Computed values

Eu4SeTe3 [R-3m] / HISS / magnetic moment: 3.50 μB/atom